First-principles data

TlNaS [R-3m, No. 166]
functional: r²SCAN
volume: 27 Å³/atom

MoPo2Te2 [P-6m2]
functional: r²SCAN+rVV10
magnetic moment: 0.0 μB/atom

TiZnRb2O4 [I-4, No. 82], wavelength: 1064
functional: at 1064 nm, r²SCAN carried to HSE06's gap by Miller's rule
phase-matched effective d at 1064 nm in the best direction: 4.18 pm/V
phase-matched d²/n³ at 1064 nm: 3.30 pm²/V²
powder's d at 1064 nm: 3.63 pm/V
largest d for like polarisations at 1064 nm: 4.95 pm/V

AlSiTe3 [P-31m, No. 162]
functional: r²SCAN+rVV10
formation energy: -0.3 eV/atom

Li8B18O [C2/m, No. 12]
functional: r²SCAN
shear modulus: 77 GPa
Young's modulus: 193 GPa

gamma-chromium oxide hydroxide [Cmc2_1, No. 36]
functional: a switching path (energies and Berry phases in r²SCAN+rVV10)
ideal switching field: 38.9 MV/cm

ZnSnB2O6 [R-3, No. 148]
functional: PBEsol, at 300 K with vibrations
volume at 300 K with vibrations by PBEsol: 9.75 Å³ per atom

K2SbO5P [P4/nmm, No. 129]
functional: HSE06
calculated least direct gap: 5.01 eV

HgCu [Pnma, No. 62]
functional: r²SCAN
volume: 17 Å³/atom

HgLi2SCl2 [Cmc2_1, No. 36]
functional: GGA-PBEsol
magnetic moment: 0.0 μB/atom

Ag2KSbS4 [I-42m, No. 121]
functional: HSE06
calculated least direct gap: 2.07 eV
calculated band gap with spin-orbit coupling: 1.27 eV

dolomite-type barium titanium borate [R-3, No. 148]
functional: r²SCAN, of the electrons alone, at long wavelengths
refractive index: 1.955
birefringence: 0.230

NiK2P2 [Cmcm, No. 63]
functional: r²SCAN+rVV10
static dielectric constant: 11

AgCuPd2H2 [Cmmm, No. 65]
functional: PBEsol with the coupling to phonons
Sommerfeld coefficient γ: 3.28 mJ/(mol K²)

Pb5Sr3TeBr14 [Cm, No. 8]
functional: HSE06+D3
formation energy: -1.5 eV/atom

GaNi4Sr [P-6m2, No. 187]
functional: GGA-PBEsol
magnetic moment: 0.0 μB/atom